{"formula": "wurtzite AlP(10-10) slab", "sg": "No. 186", "case": "10.0 Å slab", "experimental value": "bulk AlP (F-43m): smallest direct gap = 3.6 eV (298 K)", "xc": "GLLB-SC", "calculated minimum direct band gap [eV]": 3.346}
{"formula": "ZrOs2", "sg": "P63/mmc", "case": "(10-10) surface, 13.4 Å film", "xc": "PBEsol", "surface energy σ [J/m^2]": 3.1}
{"formula": "hexagonal BN", "sg": "No. 187", "case": "atomically thin sheet, 2-layer slab", "xc": "rev-vdW-DF2", "cleavage energy [J/m^2]": 0.4}
{"formula": "AlInSc2O6", "sg": "R3", "xc": "HSEsol", "calculated E_g [eV]": 5.2}
{"formula": "pyrite CuS2", "case": "neutral v_Cu, supercell of 24 atoms", "xc": "r²SCAN", "electronic DOS in a window of about ±0.4 eV centered on the Fermi energy [states/eV per atom]": 0.487}
{"formula": "rock-salt LiCl(110) slab", "sg": "No. 225", "case": "3.6 Å slab", "xc": "HSE06@PBE", "E_vac − E_CBM [eV]": 1.6}
{"formula": "tetragonal YSc2InN4(100) slab", "sg": "No. 139", "case": "4.6 Å slab", "xc": "HSEsol", "ionisation energy [eV]": 4.1}
{"formula": "orthorhombic Zr2TaNbN4", "sg": "No. 25", "xc": "LAK", "electronic DOS in a window of about ±0.4 eV centered on the Fermi energy [states/eV per atom]": 0.329}
{"formula": "willemite-II Si3N4", "sg": "No. 220", "case": "neutral v_Si, supercell of 28 atoms, under nitrogen-rich conditions", "xc": "MACE-MPA-0 (machine-learned potential)", "formation energy E_f [eV]": 8.5}
{"formula": "trigonal ordered WSe1.25Te0.75", "sg": "No. 156", "case": "neutral Te_i, supercell of 36 atoms", "xc": "B3LYP", "remark": "doubtful: the cells may differ in a second way, such as a distortion that only some of them made, so their differences needn't come from the stated change", "calculated largest gap near E_F [eV]": 0.782, "calculated electronic gap between occupied and empty levels [eV]": 0.782}
{"formula": "hexagonal ZrN", "sg": "No. 194", "case": "neutral O_i, supercell of 36 atoms, under zirconium-rich conditions", "xc": "PBEsol", "remark": "doubtful: it includes the strain energy of another functional's geometry", "formation energy E_f [eV]": -1.2}
{"formula": "monoclinic TaMoSe4", "sg": "No. 12", "case": "atomically thin sheet, 2-layer slab", "xc": "PBE+D3(BJ)", "cleavage energy [J/m^2]": 0.6}